## triclinic C<sub>18</sub>H<sub>12</sub>Br<sub>4</sub> (P-1)
HSE06+D3 results
a: 7.323 Å
cell parameter along the b axis: 7.527 Å
lattice constant c: 8.977 Å
density: 2.037 g cm⁻³
mean distance to the closest neighbouring atom: 1.232 Å
d<sub>min</sub>(H–first shell): 1.080 Å